Simulation summary

tetragonal Au₃La₂PdSn₄ in #115 by r2SCAN => reflectance at a wavelength of 450 nm 51 %, reflectance at a wavelength of 550 nm 54 %, reflectance at a wavelength of 633 nm 56 %, reflectance at a wavelength of 650 nm 56 %
monoclinic Ca₂CrN₃ in #15 by r2SCAN => average Bader charge of Ca 1.49 e, average Bader charge of Cr 1.67 e, average Bader charge of N -1.55 e
monoclinic Cl₂GeIK in #11 by r2SCAN+rVV10 => main component Vzz of the EFG tensor at Cl 15.1 ×10²¹ V/m², Cl-site field-gradient asymmetry parameter 0.05, magnitude of the Cl quadrupole coupling constant 29.8 MHz, highest NQR transition frequency for Cl 14.9 MHz
orthorhombic CuGa₂Ni₅ in #55 by r2SCAN => main component Vzz of the EFG tensor at Cu -3.81 ×10²¹ V/m², Cu-site field-gradient asymmetry parameter 0.17, magnitude of the Cu quadrupole coupling constant 20.3 MHz, highest NQR transition frequency for Cu 10.2 MHz, main component Vzz of the EFG tensor at Ga -0.41 ×10²¹ V/m², Ga-site field-gradient asymmetry parameter 0.81
tetragonal LiPo₂Ra in #129 by r2SCAN+rVV10 => 6p-projected electron count per Po site in the occupied bands 5.0, mean energy of the filled polonium 6p states measured from the Fermi level -3.08 eV
KGa(SeO3)2 in Pnma by r2SCAN => b-axis electron effective mass 0.41 m_e, electron effective mass along a 0.47 m_e, electron effective mass along the c axis 0.72 m_e
rhombohedral BrCaTeTl in #160 by r2SCAN+rVV10 => mh (∥ ab) 1.1 m_e, mh* (∥ c) 0.41 m_e
CaNiRh2C in P4/mmm by r2SCAN => K0 180 GPa
orthorhombic GeNa₂Zn in #63 by r2SCAN => 3d-projected electron count per Zn site in the occupied bands 10, mean energy of the filled zinc 3d states measured from the Fermi level -7.50 eV, 4s-projected electron count per Ge site in the occupied bands 1.7, mean energy of the filled germanium 4s states measured from the Fermi level -7.94 eV, 4p-projected electron count per Ge site in the occupied bands 4.0, mean energy of the filled germanium 4p states measured from the Fermi level -1.73 eV
Pb4CrSb3O13 in R3m by HSE06 => calculated smallest direct band-gap energy Eg,dir 1.94 eV, calculated E_gap with SO coupling 1.79 eV
orthorhombic Ni₃Rh₃Ti₂ in #47 by r2SCAN => enthalpy of formation -0.6 eV/atom
orthorhombic As₂CaLaRh₂ in #44 by r2SCAN => K0 103 GPa
monoclinic AgO₆PtSr₂ in #14 by r2SCAN => local magnetic moment on Ag 0.51 μB, local magnetic moment on Pt 0.55 μB
hexagonal B₂Rh₃Tm in #191 by r2SCAN => V/N 13 A^3/atom
C4S3Cl4 in P-1 by r2SCAN+rVV10 => enthalpy of formation 0.0 eV/atom
tetragonal AlGa₅Mg in #123 by r2SCAN => G 18.1 GPa, E 49.5 GPa, Poisson ratio 0.36, theoretical density 5.17 g/cc, K 61.1 GPa, universal anisotropic index 1.3
triclinic Ag₂CLa₈Ru in #2 by r2SCAN => Bader volume averaged over La sites 31.2 Å³, Bader volume averaged over Ru sites 30.4 Å³, Bader volume averaged over Ag sites 35.8 Å³, Bader volume averaged over C sites 18.5 Å³
orthorhombic Au₃Ba₂Ge₅ in #72 by r2SCAN => Bader volume averaged over Ba sites 25.3 Å³, Bader volume averaged over Au sites 25.3 Å³, Bader volume averaged over Ge sites 20.3 Å³
cubic IrTiVW in #216 by r2SCAN => unscreened Drude ħω_p 2.79 eV, energy of the lowest-lying plasmon 14.08 eV, −ε′/ε″ (633 nm) 0.16, solar absorptance αs (opaque) 34 %, luminous transmittance of a 10 nm thick film 13 %, mean imaginary dielectric constant ε₂ due to interband transitions at wavelengths of 800 to 2500 nm 66
monoclinic GaNb₂Te₄ in #12 by r2SCAN+rVV10 => imaginary part of the dielectric constant due to interband transitions at 0.5 eV 35, imaginary part of the dielectric constant due to interband transitions at 0.75 eV 18, imaginary part of the dielectric constant due to interband transitions at 1 eV 11, imaginary part of the dielectric constant due to interband transitions at 1.25 eV 9.9, imaginary part of the dielectric constant due to interband transitions at 1.5 eV 7.0, imaginary part of the dielectric constant due to interband transitions at 2 eV 10
tetragonal AuCa₅Pb₄ in #123 by r2SCAN => reflectance at a wavelength of 450 nm 36 %, reflectance at a wavelength of 550 nm 64 %, reflectance at a wavelength of 633 nm 74 %, reflectance at a wavelength of 650 nm 75 %
trigonal Cl₆KLaSr in #163 by r2SCAN+rVV10 => enthalpy of formation -2.7 eV/atom
cubic Al₂₀Cr₂Gd in #227 by r2SCAN => 5d-projected electron count per Gd site in the occupied bands 2.6, mean energy of the filled gadolinium 5d states measured from the Fermi level -3.02 eV, 4f-projected electron count per Gd site in the occupied bands 7.1, mean energy of the filled gadolinium 4f states measured from the Fermi level -5.21 eV, 3d-projected electron count per Cr site in the occupied bands 5.6, mean energy of the filled chromium 3d states measured from the Fermi level -2.24 eV
monoclinic Ga₂Te₃Tl₂ in #12 by r2SCAN+rVV10 => Bader volume averaged over Tl sites 32.3 Å³, Bader volume averaged over Ga sites 19.8 Å³, Bader volume averaged over Te sites 41.1 Å³